Simulation summary

| compound | case | theory | remark | infrared band strength per cell for out-of-plane polarisation [km/mol] |
|---|---|---|---|---|
| α-cristobalite SiO2(101) with 4.9 single silanols per nm² | band of the antisymmetric C-H stretch of CH3 bonded to N (the higher in wavenumber of 2 such; 9 modes per cell) at the reacting site after the step Zn-O-H* + Hf(NMe2)4 → Zn-O-Hf(NMe2)3* + HNMe2 (earlier: ZnMe2 binds at O-H and loses Me as CH4, then H2O replaces the grafted group's Me with OH, releasing CH4), 1.6 nm² cell | r2SCAN+rVV10 | not checked against measurements; the product may have lower forms | 65 |